SiCl2I* → SiCl2* + I* on the Ni/Si-terminated NiSi(010) surface (lattice parameters b < a < c) | rev-vdW-DF2 (remark: not checked against measurements) | reaction energy (each species adsorbed separately) -0.80 eV
loss of one F atom from adsorbed SiF3I to the Co/Si-terminated CoSi2(110) surface, leaving SiF2I* and F* | r²SCAN+rVV10//rev-vdW-DF2 (remark: not checked against measurements) | reaction energy (each species adsorbed separately) -0.95 eV
the reaction Hf(CH3O)(MeCp)* → Hf(CH3O)* + (MeCp)* on Hf/N-terminated HfN(100) | RPBE//rev-vdW-DF2 (remark: this method puts whole depositions too far uphill) | reaction energy (each species adsorbed separately) 1.62 eV
H-elimination step cyclo[CCHCH2CHCHCHCHCH]* → cyclo[CCCH2CHCHCHCHCH]* + H* on an Rh(100) slab | rev-vdW-DF2 (remark: not checked against measurements) | reaction energy (each species adsorbed separately) -0.15 eV
CH3OH* → CH3O* + H* on acac-precovered Ru(0001) (2.5 acac/nm²), 1.59 nm² cell, acac: acetylacetonate | rev-vdW-DF2 (remark: not checked against measurements) | reaction energy (each species adsorbed separately) -0.46 eV
the reaction SiHF* → SiH* + F* on Ir(100) | r²SCAN+rVV10//rev-vdW-DF2 (remark: not checked against measurements) | reaction energy (each species adsorbed separately) -0.01 eV
reaction AlH(N(CH3)3)* → AlH* + N(CH3)3* on Al/Cu-terminated η2-CuAl(001) (axes b < c < a) | r²SCAN+rVV10//rev-vdW-DF2 (remark: this method puts whole depositions too far uphill) | reaction energy (each species adsorbed separately) -0.07 eV
the reaction Ni(CH3CH(CH2)CH3)(tmeda)Cl* + H* → Ni(tmeda)Cl* + CH3CH(CH3)CH3* on Al-terminated NiAl(100), tmeda: tetramethylethylenediamine | RPBE//rev-vdW-DF2 (remark: this method puts whole depositions too far uphill) | reaction energy (each species adsorbed separately) -2.92 eV
elementary step acac* → CH3CCHC(CH3)O* + O* on RuAl(110) terminated by both Al and Ru, acac: acetylacetonate | rev-vdW-DF2 (remark: not checked against measurements) | reaction energy (each species adsorbed separately) -0.51 eV
amorphous SiO2 with 4.1 OH/nm², reaction O-H* + O-TiBr3* → (O)2TiBr2* + HBr (later ligand exchange; following O-H* + TiBr4 → O-TiBr3* + HBr; the grafted Ti is bonded to one O and one OH of the surface), A = 1.45 nm² per surface cell | HSE06-D3(BJ)//r²SCAN+rVV10 (remark: not checked against measurements; one patch of a glass that a learned potential made) | reaction energy (to the separated products) 0.59 eV | reaction energy (to the adsorbed products, before desorption) 0.21 eV | desorption energy of the gaseous product 0.38 eV
surface reaction CH3CH2CH2CH3* → CH3CH2CH2CH2* + H* over θ-CuAl2(101) (Al/Cu termination) | optB88-vdW//rev-vdW-DF2 (remark: not checked against measurements) | reaction energy (each species adsorbed separately) 0.21 eV
CH3CH2OH* → CH2CH2OH* + H* on acac-precovered Mo(110) (2.3 acac/nm²), 1.75 nm² cell, acac: acetylacetonate | r²SCAN+rVV10//rev-vdW-DF2 (remark: not checked against measurements; the layer has a lower arrangement that the search missed) | reaction energy (each species adsorbed separately) -0.31 eV
dimerized silicon (100)-(2×1) whose dimers each carry one hydrogen atom and one NH2 group, the latter always on the same side of the row, reaction N-H* + SiH2(NEt2)2 → N-SiH2(NEt2)* + HNEt2 (first ligand exchange), in-plane supercell area of 1.18 nm² | r²SCAN+rVV10 (remark: not checked against measurements; the by-product is still bonded) | reaction energy (from the separated reactants to the adsorbed products, before desorption) -0.11 eV | desorption energy of the gaseous product 0.33 eV
β-Si3N4(0001) with a mixed termination of 6.0 NH2 nm⁻² and 6.0 NH nm⁻², etch step (*N)2(*NH)Si(CH3) + HCl(g) → (*N)2(*NH)SiCl + CH4(g) (HCl replacing CH3), simulation cell of 1.50 nm² | HSE06-D3(BJ)//r²SCAN+rVV10 with a CCSD(T) cluster correction (remark: not checked against measurements) | reaction energy (from the separated reactants to the separated products) -1.25 eV | reaction energy (from the separated reactants to the adsorbed products, before desorption) -1.40 eV | desorption energy of the gaseous product 0.14 eV
Si0.5Ge0.5(100)-(2×1), with one Cl on each dimer atom, etch step (*Si)GeCl3 → *SiCl + GeCl2(g) (GeCl2 leaving; once the site has reacted with 2 HCl), at the Ge that starts bonded to Cl at 2.15, Cl at 2.15, Cl at 2.15 and Si at 2.43 Å, whose 2.15 Å bond breaks, whose 2.43 Å bond breaks, 1.22 nm² cell | HSE06-D3(BJ)//r²SCAN+rVV10 with a ωB97M-V cluster correction (remark: r2SCAN+rVV10 missed its lab check on desorption; includes the strain of a crowded layer; may include the relief of strain in an etched pit; one random arrangement of the alloy) | reaction energy (to the separated products) 0.15 eV | desorption energy of the gaseous product 0.46 eV